DFT results

- lanthanum yttrium oxide in P3m1, No. 156, neutral La_Y center, 30-atom cell: HSE06 hybrid DFT theoretical largest energy gap near the Fermi level 5.587 eV, theoretical HOMO-LUMO energy gap ΔE_HL 5.587 eV
- scandium tantalate in I41md, No. 109: GGA-PBE CBM effective mass 0.91 m_e
- FeAg in P4/mmm: r2SCAN meta-GGA theoretical electronic band gap 0.0 eV
- ordered Mg0.25Zn0.75S in P3m1, No. 156, neutral v_S center (site 3 of 4), under +1% of biaxial strain in the (0001) plane, 32-atom cell, from the pure elements: PET-OMAD-S (machine-learned potential) energy of formation 3.8 eV
- β-tin nitride(0001) slab, 6.9 Å film: r2SCAN meta-GGA E_vac − E_CBM 5.0 eV
- CsTlClI in P4mm, No. 99: GGA-PBEsol length of lattice vector a 4.832 Å, lattice constant c 7.556 Å
- titanium orthosilicate(010) slab in Pmn21, No. 31, 9.0 Å film: GGA-PBE VBM depth below vacuum 7.6 eV
- Si6GeC3Sn2 in P1, No. 1: GGA-PBEsol cell volume per atom 17 A^3/atom
- zinc-blende HfC in F-43m, (110) surface, 14.1 Å film: PET-OMAD-S (machine-learned potential) surface energy γ 2.0 J/m2; vs experiment: HfC (phase not stated): mean surface energy 1.825 J/m² (1773 K, multiphase equilibrium)
- ordered CuGaSe1.5S0.5 in I4/mmm, No. 139: r2SCAN meta-GGA cell volume per atom 18 A^3/atom
- C54-titanium disilicide: AM05 density of states within about 0.2 eV of the Fermi energy 0.363 states/eV per atom
- MnP-type PdSi in Pnma, (010) surface, 3.5 Å film: PET-OMat-S (machine-learned potential) surface energy γ 1.2 J/m2